First-principles data

Calculations on tetragonal Mo2Si (space group I4/mcm) (+3.6% shear, axes [100] and [001]) with r2SCAN+rVV10 yield a calculated band gap of 0.00 eV.
With HSE06, we obtain for tetragonal VRu2Si (space group P4/mmm) a calculated band gap of 0.00 eV.
Calculations on rhombohedral Pb4ZnSe2Te3 (space group R3m) with HSE06 yield a calculated band gap of 0.96 eV.
With HSEsol, we obtain for TaMo5 (space group Cmmm) (at 15 GPa) a calculated band gap of 0.00 eV.
With GW (G0W0 from PBEsol), we obtain for CsKRb2Li4Te4 (space group I4mm) a calculated band gap of 3.54 eV.
With HSE06, we obtain for tetragonal Zr3Sc3Ru2Rh4 (space group I4/mmm) a calculated band gap of 0.00 eV.
With evGW0@r2SCAN, we obtain for orthorhombic ordered Mg0.5Cd0.25Zn0.25Te0.75Se0.25 (space group Pmm2) a calculated band gap of 2.53 eV.
With HSE06, we obtain for trigonal Ca3Cu2Zn2P4 (space group P-3m1) a calculated band gap of 0.81 eV.